First-principles data

Formula	Space group	Functional	Sc 3d PDOS per atom integrated over occupied states	Occupied Sc 3d band center relative to the Fermi level [eV]	Ir 5d PDOS per atom integrated over occupied states	Occupied Ir 5d band center relative to the Fermi level [eV]	In 5s PDOS per atom integrated over occupied states	Occupied In 5s band center relative to the Fermi level [eV]
Sc2Mg2IrIn6	P4/mmm	DFT-r2SCAN	2.1	-1.53	8.2	-2.54	1.2	-5.92